First-principles data

At the G₀W₀@r2SCAN, before the exciton level, Be15Al4O21 in P31m shows a calculated E_g (G0W0, no excitonic correction) of 10.61 eV. According to G₀W₀@r2SCAN, before the exciton, LiBe4In4Al5Si6N20 in Pc has a calculated E_g (G0W0, no excitonic correction) of 4.99 eV. At the G₀W₀@r2SCAN, before the exciton level, LaIrO3 in Pnma shows a calculated E_g (G0W0, no excitonic correction) of 2.01 eV. At the G₀W₀@r2SCAN, before the exciton level, BaBe(BF4)F3 in P2_1, monoclinic shows a calculated E_g (G0W0, no excitonic correction) of 12.75 eV. At the G₀W₀@r2SCAN, before the exciton level, BaPdO2 in Pnma shows a calculated E_g (G0W0, no excitonic correction) of 3.32 eV. According to G₀W₀@r2SCAN, before the exciton, SrHgNb2O7 in Imma, orthorhombic has a calculated E_g (G0W0, no excitonic correction) of 3.74 eV. According to G₀W₀@r2SCAN, before the exciton, B3P3N8 in Cc, monoclinic has a calculated E_g (G0W0, no excitonic correction) of 5.70 eV. At the G₀W₀@r2SCAN, before the exciton level, Rb2LiNbO4 in Cmc2_1, orthorhombic shows a calculated E_g (G0W0, no excitonic correction) of 6.53 eV. According to G₀W₀@r2SCAN, before the exciton, InAl4N5 in P2_1, monoclinic has a calculated E_g (G0W0, no excitonic correction) of 4.75 eV. According to G₀W₀@r2SCAN, before the exciton, NaScGeS4 in Pnma, orthorhombic has a calculated E_g (G0W0, no excitonic correction) of 3.12 eV. At the G₀W₀@r2SCAN, before the exciton level, rhombohedral perovskite LaAlO3 shows a calculated E_g (G0W0, no excitonic correction) of 6.31 eV. At the G₀W₀@r2SCAN, before the exciton level, SiO2 in I-42d, tetragonal shows a calculated E_g (G0W0, no excitonic correction) of 9.80 eV.